Calculated properties

Calculations on the (101) face of PtCuGa4 [P4/mmm] (13.5 Å thin film) with HSE06 yield a density of states within about 0.2 eV of the Fermi energy of 0.314 states/eV per atom.
Calculations on the (10-11) surface of V2Ru [P-3m1] (10.7 Å film) with HSE12s yield a density of states within about 0.2 eV of the Fermi energy of 0.636 states/eV per atom.
With TASK, we obtain for the (001) surface of CV2 [Pbcn] (10.0 Å film) a density of states within about 0.2 eV of the Fermi energy of 0.385 states/eV per atom.
With PBEsol, we obtain for the (100) face of ordered Ba0.75Sr0.25 [C2/m] (6.1 Å thin film) (remark: doubtful) a density of states within about 0.2 eV of the Fermi energy of 1.578 states/eV per atom.
With PBEsol, we obtain for the (100) face of Ba4LaO5 [I4] (17.1 Å thin film) a density of states within about 0.2 eV of the Fermi energy of 0.255 states/eV per atom.
With PBEsol, we obtain for the (110) face of MgY5Sc4 [P4/mmm] (7.3 Å thin film) a density of states within about 0.2 eV of the Fermi energy of 2.247 states/eV per atom.
With PBEsol, we obtain for the (100) face of TiNb7 [I4/mmm] (6.9 Å thin film) a density of states within about 0.2 eV of the Fermi energy of 1.413 states/eV per atom.
Calculations on the (110) face of Sc2HfIn [P4/mmm] (6.9 Å thin film) with mBEEF yield a density of states within about 0.2 eV of the Fermi energy of 1.172 states/eV per atom.